Si2N2O, Si recoil, sinoite structure, axes c < b < a, bonded to 3 N and 1 O, 200-atom cell at 0 K, kicked along [-1 -0.34 0.94], 36° from pointing at a bonded neighbour, on a line that passes 0.9 Å from the N atom 3.8 Å ahead, one trajectory after a recoil of 32.6 eV by RPBE on r2SCAN geometries (remark: not checked against measurements; run without spin, though a magnetic state lies lower) → total formation energy of the relaxed residual defects 14.46 eV
Sb2Te3, Te recoil, tetradymite structure, bonded to 3 Sb, 140-atom cell at 0 K, at r2SCAN+rVV10's lattice, kicked along [0.09 0.91 -1 0.08], 16° from pointing at a bonded neighbour, on a line that passes 0.8 Å from the Sb atom 2.9 Å ahead, one trajectory after a recoil of 17.2 eV by PBEsol on r2SCAN geometries (remark: not checked against measurements) → total formation energy of the relaxed residual defects 1.00 eV
ZnGaInO4, O recoil, layered, Ga/Zn-ordered structure, axes b < a < c, bonded to 1 Ga and 3 In, 182-atom cell at 0 K, kicked along [-0.93 1 -0.13], 51° from pointing at a bonded neighbour, on a line that passes 0.7 Å from the O atom 3.3 Å ahead, one trajectory after a recoil of 20.6 eV by RPBE on r2SCAN geometries (remark: not checked against measurements) → total formation energy of the relaxed residual defects 5.89 eV
BN, B recoil, hexagonal BN structure, bonded to 3 N, 192-atom cell at 0 K, at r2SCAN+rVV10's lattice, kicked along [-1 0.31 0.69 0.57], 47° from pointing at a bonded neighbour, on a line that passes 0.8 Å from the N atom 4.0 Å ahead, one trajectory after a recoil of 42.8 eV by PBEsol on r2SCAN geometries (remark: not checked against measurements; run without spin, though a magnetic state lies lower) → total formation energy of the relaxed residual defects 17.31 eV
cubic AlSb (F-43m, No. 216), Sb recoil, bonded to 4 Al, 144-atom cell at 0 K, kicked about 3° off [111], 68° from pointing at a bonded neighbour, on a line that passes 2.3 Å from the Al atom 4.6 Å ahead, one trajectory after a recoil of 13.1 eV by RPBE on r2SCAN geometries (remark: not checked against measurements) → total formation energy of the relaxed residual defects 5.64 eV
hexagonal AlN (P63mc, No. 186), Al recoil, wurtzite structure, bonded to 4 N, 192-atom cell at 0 K, kicked along [-0.52 1 -0.48 0.13], 41° from pointing at a bonded neighbour, on a line that passes 0.4 Å from the Al atom 3.1 Å ahead, one trajectory after a recoil of 61.6 eV by HSE06 on r2SCAN geometries (remark: not checked against measurements) → total formation energy of the relaxed residual defects 11.56 eV
cubic GaP (F-43m, No. 216), P recoil, bonded to 4 Ga, 144-atom cell at 0 K, kicked along [-0.08 -1 -0.75], 33° from pointing at a bonded neighbour, on a line that passes 0.6 Å from the P atom 3.8 Å ahead by r2SCAN molecular dynamics (remark: not checked against measurements) → stored energy of the relaxed damage for a recoil energy of 20.6 eV 7.32 eV